Compound, Case, Method, Density of states within about 0.2 eV of the Fermi level [states/eV per atom], Energy relative to the unstrained cell [meV/atom], "Mean in-plane stress, positive in tension [GPa]"
h-TiAl2, -3% biaxial strain in the (100) plane, r2SCAN+D3(BJ)-ATM, 0.413, 23.35, -8.434